PBEsol on HSE06 geometries run on β-gallium sesquioxide, Cl–Ca defect pair (Cl_O–Ca_Ga), charge +1, spin 1/2, on the O site with 3 Ga at a mean 1.91 Å and the Ga site with 6 O at a mean 2.00 Å, about C1 symmetry, nucleus: Cl with 2 Ga at 2.24 to 2.41 Å and 1 Ca at 2.55 Å, part of the defect, 3.39 Å from the atom with the most spin (remark: the isotropic part lacks core polarization; in a test radical the isotropic part was over 25% off the all-electron value) finished: a_iso(³⁵Cl) = 0.08 MHz, ³⁵Cl dipolar hyperfine constant T (A∥ = a_iso + 2T) = -0.34 MHz
PBEsol on HSE06 geometries run on 4H-carborundum, N–Cl defect pair (N_C–Cl_C), 4H polytype, charge -1, spin 1/2, on the hexagonal site of C and the hexagonal site of C, about C1 symmetry, nucleus: Cl with 2 Si at 2.14 to 2.43 Å, part of the defect, 2.43 Å from the atom with the most spin (remark: the isotropic part lacks core polarization; in a test radical the isotropic part was over 25% off the all-electron value) finished: a_iso(³⁵Cl) = 37.1 MHz, ³⁵Cl dipolar hyperfine constant T (A∥ = a_iso + 2T) = 2.82 MHz
PBEsol on HSE06 geometries run on monoclinic zirconium(IV) oxide in P2_1/c, monoclinic, Cl–C defect pair (Cl_O–C_O), charge 0, spin 1/2, on the O site with 4 Zr at a mean 2.21 Å and the O site with 3 Zr at a mean 2.09 Å, about C1 symmetry, nucleus: Cl with 3 Zr at 2.43 to 2.58 Å, 1 C at 2.49 Å and 3 O at 2.67 to 2.78 Å, part of the defect, 2.49 Å from the atom with the most spin (remark: this charge is never the stable one; the isotropic part lacks core polarization; in a test radical the isotropic part was over 25% off the all-electron value) finished: a_iso(³⁵Cl) = 62.0 MHz, ³⁵Cl dipolar hyperfine constant T (A∥ = a_iso + 2T) = 17.8 MHz
PBEsol on HSE06 geometries run on alpha-aluminum(III) oxide in R-3c, rhombohedral, Hf–Cl defect pair (Hf_Al–Cl_O), charge +1, spin 1/2, about C1 symmetry, nucleus: Cl with 3 Al at 2.13 to 2.27 Å and 1 Hf at 2.37 Å, part of the defect, 2.37 Å from the atom with the most spin (remark: the isotropic part lacks core polarization; in a test radical the isotropic part was over 25% off the all-electron value) finished: a_iso(³⁵Cl) = 2.58 MHz, ³⁵Cl dipolar hyperfine constant T (A∥ = a_iso + 2T) = 1.27 MHz